C₂SiTi₃ (P6₃/mmc), Pt_Ti, energetically preferred site among the inequivalent ones by r2SCAN meta-GGA -> Pt Bader charge -0.57 e, μ(Pt) 0 μ_B, relaxation volume -1.0 Å3, d_min(Pt-C) 2.26 Å, d_min(Pt-Si) 2.52 Å